Q: What does PET-OMAD-S (machine-learned potential) give for chalcopyrite CuBS$_{2}$?
A: The Hill-averaged shear modulus G$_{H}$ is 63.52 GPa, the polycrystalline Young's modulus (Hill) is 162.3 GPa, the elastic stiffness coefficient c$_{11}$ is 183.8 GPa, the elastic stiffness coefficient c$_{12}$ is 95.10 GPa, the elastic stiffness coefficient c$_{13}$ is 92.54 GPa and the elastic stiffness coefficient c$_{33}$ is 169.2 GPa.

Q: What does PBEsol give for PdAgN$_{2}$ (space group P6$_{3}$/mmc)?
A: The elastic stiffness coefficient c$_{33}$ is 418.7 GPa, the elastic stiffness coefficient c$_{44}$ is 29.08 GPa, the Poisson's ratio from the Hill-averaged bulk and shear moduli is 0.386, the longitudinal wave velocity of the polycrystalline aggregate is 5.375 km/s, the transverse acoustic velocity v$_{T}$ in polycrystalline form is 2.317 km/s and the elastic Debye temperature θ$_{D}$ is 337.5 K.

Task: estimate the r2SCAN result for CoZnSi (space group P2$_{1}$/m) (using the CoAlSi cell parameters).
Answer: electron-phonon coupling parameter 0.247 and 300 K electron mean free path 8.580 nm

Q: What does PBEsol give for Be$_{2}$CdZn$_{3}$Te$_{6}$ (space group P3m1) ([1$\bar{1}$00]–[11$\bar{2}$0] shear strain: +1.5%) (remark: doubtful)?
A: The relative permittivity ε$_{r}$ (electronic contribution, averaged over directions) is 8.517 and the long-wavelength index of refraction (isotropic average) is 2.918.

Q: What does HSE06 give for VZn$_{2}$Al (space group P4/mmm) (remark: without LO-TO splitting)?
A: The maximum zone-center phonon frequency (no LO-TO splitting) is 335 cm^-1.

Task: estimate the HSEsol result for Au2InSn (space group Pm).
Answer: D(E) averaged from about 0.2 eV below to about 0.2 eV above E$_{F}$ 0.290 states/eV per atom and average band velocity magnitude at E$_{F}$ 11.74 10⁵ m/s

Q: What does PET-MAD-S 1.6 (machine-learned potential) give for AlInGaBAs$_{4}$ (space group Pm)?
A: The formation energy from the elements is -0.23 eV per atom.

Q: What does PBEsol give for L21 NbFe$_{2}$Al?
A: The calculated band gap is 0.19 eV.

Q: What does SevenNet-l3i5 (machine-learned potential) give for Hf2CuC (space group P63/mmc)?
A: The elastic stiffness coefficient c$_{44}$ is 69.81 GPa, the Poisson's ratio from the Hill-averaged bulk and shear moduli is 0.293, the longitudinal wave velocity of the polycrystalline aggregate is 4.303 km/s, the transverse acoustic velocity v$_{T}$ in polycrystalline form is 2.328 km/s and the elastic Debye temperature θ$_{D}$ is 308.2 K.

Task: estimate the r2SCAN result for Rb$_{2}$NbSeBr$_{3}$Cl$_{2}$ (space group Fmm2) (remark: without LO-TO splitting).
Answer: maximum zone-center phonon frequency (no LO-TO splitting) 342 cm^-1

Q: What does PBEsol give for La2CaSnO6 (space group R-3) (on the lattice of La2PbSnO6)?
A: The calculated band gap is 3.37 eV.

Q: What does r2SCAN give for Cs$_{2}$SiGeH$_{6}$ (space group Pm) (using the Rb$_{2}$SiGeH$_{6}$ cell parameters)?
A: The static k value is 5.8.

Q: What does r2SCAN give for Fe$_{2}$CoSn (space group F$\bar{4}$3m)?
A: The lowest Γ-point phonon frequency excluding acoustic modes (imaginary reported as negative) is 182.5 cm^-1.

Task: estimate the r2SCAN result for RbYIn$_{2}$F$_{6}$ (space group R3) (P = 6 GPa).
Answer: average volume per atom 16.9 Å3/atom

Q: What does PBEsol give for VH$_{4}$O$_{2}$BrCl (space group Cm) (remark: not the ground state)?
A: The formation energy from the elements is -1.09 eV per atom.

Q: What does r2SCAN give for LiYPtPb (space group F-43m)?
A: The formation energy from the elements is -0.86 eV per atom.

Q: What does r2SCAN give for SnHfSiGeO7 (space group P1) (-1.2% uniaxial strain along [001])?
A: The longest center-to-vertex distance in the O coordination polyhedron is 1.768 Å and the average transverse strain is 0.313 %.

Task: estimate the PET-MAD-S 1.6 (machine-learned potential) result for HgInPTe (space group R3m) (+3% equibiaxial strain in (10$\bar{1}$0)).
Answer: average volume per atom 30.9 Å3/atom

Q: What does MS0 give for Pb$_{3}$GeSe$_{8}$ (space group P2/m) (remark: doubtful: it includes the strain energy of another functional's geometry)?
A: The formation energy from the elements is -0.02 eV per atom.

Q: What does r2SCAN give for Ca$_{2}$Pd$_{4}$SiGeAs$_{2}$ (space group Amm2)?
A: The D(E) averaged from about 0.4 eV below to about 0.4 eV above E$_{F}$ is 0.434 states/eV per atom, the ω$_{max}$(Γ) of the simulation cell is 343.4 cm^-1 and the E$_{mix}$ (ref. CaPd$_{2}$SiAs and CaPd$_{2}$GeAs, both I4mm) is -0.803 meV atom⁻¹.

Task: estimate the TM result for B$_{4}$N$_{2}$PAs (space group Pmm2).
Answer: formation energy from the elements -0.11 eV per atom

Q: What does PBEsol give for YP$_{5}$ (yttrium pentaphosphide) (space group P2$_{1}$/m)?
A: The average volume per atom is 19.5 Å3/atom.

Task: estimate the AM05 result for Ba$_{2}$AgAuO$_{4}$ (space group C2/m) ([100]–[001] shear strain: +2.25%).
Answer: calculated band gap 0.75 eV

Task: estimate the GFN1-xTB (tight binding) result for SnPbGe$_{3}$Si$_{3}$ (space group Pm) (+0.8% equibiaxial strain in (001)).
Answer: strain energy 0.933 meV atom⁻¹ and average of the two in-plane principal stresses (tension taken as positive) 0.712 GPa